| Crystal | Space group | System | Functional | Remark | Substitution energy [eV] |
|---|---|---|---|---|---|
| Cd₆S₅Se | P2/m, no. 10 | substitutional bromine on the selenium site, 1 in every 4 substituted | PET-OMat-S+D3(BJ) (machine-learned potential) | - | -0.78 |
| BaPdSiGe₂ | I4mm, no. 107 | substitutional tin on the germanium site, 1 in every 10 substituted | DFT-r2SCAN | - | 0.08 |
| Sn₃S₄Se₂ | P3m1, no. 156 | substitutional chlorine on the selenium site (site 1 of 2), 1 in every 14 substituted | rVV10 | doubtful | -1.23 |
| TiPt3S3Se5 | Cm | Bi substituting for Se (site 5 of 5), 1 in 10 | HSE06+D3(BJ) | - | 0.80 |